DFT results

Crystal, Space group, System, Functional, Result
ordered In0.6Al0.4N, I-4m2, "neutral Al monovacancy (V_Al), 50 atoms/cell", r2SCAN+D3(BJ)-ATM, cell spin magnetic moment 3 μ_B; maximum spin magnetic moment on a single atom 0.517 μ_B
TiCo3 (0001), P6_3/mmc, slab thickness = 6.2 Å, PET-OMat-S (machine-learned potential), specific surface energy 2.2 J m-2
MgGa2HfO6, R3, "neutral Mg-on-Ga antisite (site 1 of 2), 40-atom cell", MS-PBEl, computed largest energy gap near the Fermi level 4.169 eV; computed HOMO-LUMO energy gap ΔEHL 0.000 eV
Y2CuTe, Cmcm, "(010) surface, 11.2 Å film", HSE06, computed E_gap 0.0 eV